Simulation summary

| formula | space group | case | theory | strain component in the direction normal to (0001) [%] |
|---|---|---|---|---|
| Pt2Cu3 | R-3m | +2.4% biaxial strain in the (0001) plane | DFT (r2SCAN) | -2.148 |
| AlIn2N3 | P-3m1, no. 164 | ε_biax = +2.4% in the (0001) plane | DFT (r2SCAN) | -1.009 |
| Mg5CaP4 | P-3m1, no. 164 | ε_biax = +0.8% in the (0001) plane | DFT (r2SCAN) | -0.436 |
| AlCdAsSe | R3m, no. 160 | ε_biax = -2% in the (0001) plane | DFT (r2SCAN) | 1.256 |
| Al2In3P2Sb3 | R3m, no. 160 | ε_biax = +1.5% in the (0001) plane | DFT (r2SCAN) | -0.795 |
| Sn4HfS6Se4 | P3m1, no. 156 | ε_biax = -0.75% in the (0001) plane | r2SCAN+D3(BJ) | 0.524 |
| NiAs-type MgSe | - | ε_biax = +0.75% in the (0001) plane | DFT (r2SCAN) | -0.272 |
| HfSSe | P3m1, no. 156 | ε_biax = -2.4% in the (0001) plane | r2SCAN+D3(BJ) | 0.979 |
| TlYSe2 | P6_3/mmc, no. 194 | ε_biax = -1% in the (0001) plane | DFT (r2SCAN) | 0.683 |
| Ta2LiNaS4 | P-3m1, no. 164 | ε_biax = -0.5% in the (0001) plane | hybrid DFT (HSE06) | 0.267 |
| Al3In2As3P2 | R3m, no. 160 | ε_biax = +0.5% in the (0001) plane | DFT (r2SCAN) | -0.260 |
| Rb2NaP | P63/mmc | -0.75% biaxial strain in the (0001) plane | hybrid DFT (HSE06) | 1.032 |